Calculated properties

Task: estimate the r2SCAN on HSE06 geometries result for Be on Ga's site next to Ca on Ga's site in wurtzite GaN (P63mc) (charge -1, spin 1/2, about C1 symmetry, nucleus: Ga with 4 N at 1.92 to 1.96 Å, 1.96 Å from the atom with the most spin) (remark: the isotropic part lacks core polarization; in a test radical the isotropic part was over 25% off the all-electron value).
Answer: isotropic ⁶⁹Ga hyperfine coupling a -94.5 MHz and axial ⁶⁹Ga hyperfine coupling b (A∥ = a + 2b) -1.82 MHz